Calculated properties

## zinc blende indium(III) phosphide (F$\bar{4}$3m), S-H pair (S$_\text{P}$–H$_\text{i}$), charge state 0
r2SCAN meta-GGA results
remark: such values missed their lab check, which had only other elements; one k-point can split like atoms by about 0.3 eV
initial-state In 3d core-level binding energy shift relative to the pristine crystal for an atom 0.6 Å from the defect center: -0.33 eV
initial-state contribution to the P 2p XPS binding-energy shift from the pristine crystal, averaged over 3 atoms 2.6 Å from the defect centre: -0.14 eV
initial-state contribution to the In 3d XPS binding-energy shift from the pristine crystal, averaged over 3 atoms 4.1 Å from the defect centre: -0.12 eV
initial-state contribution to the In 3d XPS binding-energy shift from the pristine crystal, averaged over 3 atoms 4.2 Å from the defect centre: 0.37 eV
mean P 2p BE shift vs. defect-free bulk in the initial-state approximation (3 atoms 4.9 Å from the defect centre, lower-valued of 2 groups at this distance): -0.12 eV
initial-state ΔE$_{B}$(P 2p) w.r.t. perfect crystal (one atom at r = 4.9 Å from defect center, higher-valued of 2 site types at this r): 0.08 eV